1. Pd2MgSc3 [P4/mmm, #123]: DFT (r2SCAN) bulk modulus 80 GPa
2. AlSr2NaP3 [C2/m, #12]: DFT (r2SCAN) bulk modulus 50 GPa
3. Zn2Au3Mg3 [Immm, #71]: DFT (r2SCAN) bulk modulus 86 GPa
4. PdSrGe [P213, #198]: DFT (r2SCAN) bulk modulus 68 GPa